Computed values

| compound | symmetry | case | functional | remark | result |
|---|---|---|---|---|---|
| Rh3Ni4 | - | (001) film, about 12 Å thick ({100} on the underlying cubic axes), with Co for the outermost Rh | HSE06 | - | average DOS within approximately ±0.2 eV of the Fermi level 0.276 states/eV per atom; DOS spin polarization near E_F -13.57 %; maximum site-projected spin moment 1.991 μB |
| NaCaCrH6 | F-43m | Ni substituting for Cr, substitution level 1/4 | optB86b-vdW | doubtful: the moment doesn't fit the electron count, so bands are partly filled on this k-mesh | net μ_spin per cell 8.605 μB; maximum site-projected spin moment 2.619 μB |
| Sr3V2O8 | R-3m | Rb substituting for Sr (6-fold site), 1 in 12 | r²SCAN | - | net μ_spin per cell 1 μB; maximum site-projected spin moment 0.070 μB |
| (100) V5Sn surface | Cmmm | film thickness 6.5 Å | HSE06 | - | calculated band-gap energy 0.00 eV |
| KGeH3 | Pmn21 | neutral H vacancy (site 2 of 2), 40-atom simulation cell | GGA-PBEsol | - | mean outward displacement of first-shell atoms from the defect site -0.181 Å; largest atomic shift in the host crystal 0.271 Å |
| CoPd | P-6m2 | (11-20) surface, 4.0 Å film | r²SCAN | - | average DOS within approximately ±0.2 eV of the Fermi level 0.897 states/eV per atom; maximum site-projected spin moment 2.320 μB |
| NpS | Fm-3m | neutral S vacancy, 32-atom supercell, S-rich conditions | GGA-PBEsol | - | E_f 5.21 eV |
| In4Al2P5Sb | P1 | neutral Al on the In site (site 4 of 4), 48-atom cell, μ_i = μ_i(pure element) | GGA-PBEsol | - | E_f -0.62 eV |
| ZnGa2O4 spinel | - | Se substituting for Zn, doped with 25% selenium | HSE06 | - | cell parameter a 8.434 Å; average of the 4 shortest interatomic distances from the doping site 2.181 Å; relative change in mean atomic volume 3.554 % |
| wilkmanite (Ni3Se4) | - | (001) surface, film thickness 10.5 Å | GGA-PBEsol | - | average DOS within approximately ±0.2 eV of the Fermi level 0.667 states/eV per atom |
| Y2Pd6B | P4/mmm | neutral Y vacancy, 36-atom cell | r²SCAN | - | average DOS within approximately ±0.4 eV of the Fermi level 0.280 states/eV per atom |
| MoCo3Si5 | I-4m2 | - | r²SCAN | - | average DOS within approximately ±0.4 eV of the Fermi level 0.276 states/eV per atom |